{"formula": "PtNi₃Al₄", "sg": "Cmmm", "case": "(100) face, 5.8 Å thick film", "xc": "DFT (PBEsol)", "near-Fermi-level density of states (DOS, window half-width ≈ 0.2 eV) [states/eV per atom]": 0.469}
{"formula": "AuBr (gold(I) bromide)", "sg": "Fddd", "case": "biaxially strained by +2% in the (110) plane", "xc": "HSE06+D3(BJ)", "calculated max. energy gap near E_F [eV]": 3.128, "calculated electronic gap between occupied and empty levels [eV]": 3.128}